{"compound": "tetragonal Pb₂Fe₂La", "space_group": "I4/mmm", "method": "SevenNet-0 (machine-learned potential)", "formation enthalpy [eV atom⁻¹]": 0.1}
{"compound": "TiGeO4", "space_group": "F-43m", "method": "DFT-PBE", "formation enthalpy [eV atom⁻¹]": -2.3}
{"compound": "trigonal Mo₃VSTe₇", "space_group": "P3m1", "method": "DFT-PBE", "remark": "doubtful: it includes the strain energy of another functional's geometry", "formation enthalpy [eV atom⁻¹]": -0.3}
{"compound": "orthorhombic NbHf₃O₈", "space_group": "Amm2", "method": "DFT-PBEsol", "formation enthalpy [eV atom⁻¹]": -3.3}
{"compound": "NbTaIn₂P₄Cl₄", "system": "two-dimensional structure", "method": "DFT-PBE", "formation enthalpy [eV atom⁻¹]": -0.5}
{"compound": "RuCuAl2", "space_group": "P4/mmm", "method": "DFT (LDA)", "formation enthalpy [eV atom⁻¹]": -0.5}
{"compound": "InAlO3", "space_group": "C2/m", "method": "DFT-PBE", "formation enthalpy [eV atom⁻¹]": -2.1}
{"compound": "monoclinic Cs₂Ge₂Cl₃Br₃", "space_group": "Cm", "method": "revPBE", "remark": "doubtful: it includes the strain energy of another functional's geometry", "formation enthalpy [eV atom⁻¹]": -1.3}
{"compound": "hexagonal Ni₃Pt₃GeSi₂", "space_group": "P-6", "method": "DFT (LDA)", "remark": "doubtful: it includes the strain energy of another functional's geometry", "formation enthalpy [eV atom⁻¹]": -0.6}
{"compound": "cubic MgSiNi₃", "space_group": "Pm-3m", "method": "revPBE", "formation enthalpy [eV atom⁻¹]": 0.0}
{"compound": "rhombohedral Ge₃Si₃N₈", "space_group": "R-3m", "method": "RPBE", "remark": "doubtful: it includes the strain energy of another functional's geometry", "formation enthalpy [eV atom⁻¹]": -0.4}
{"compound": "monoclinic Mg₂GeSiO₆", "space_group": "Cc", "method": "RPBE+D3", "remark": "doubtful: it includes the strain energy of another functional's geometry", "formation enthalpy [eV atom⁻¹]": -2.4}
{"compound": "rhombohedral IrTiO₃", "space_group": "R3", "method": "DFT-PBE", "formation enthalpy [eV atom⁻¹]": -1.6}
{"compound": "hexagonal GaAlBaO₃Cl₂", "space_group": "P-62c", "method": "DFT-PBEsol", "formation enthalpy [eV atom⁻¹]": -2.3}
{"compound": "HfZr2TiO8", "space_group": "Cm", "method": "DFT (r2SCAN)", "formation enthalpy [eV atom⁻¹]": -3.7}
{"compound": "monoclinic CoPtRu₂Si₄", "space_group": "Pm", "method": "MACE-MPA-0 (machine-learned potential)", "formation enthalpy [eV atom⁻¹]": -0.6}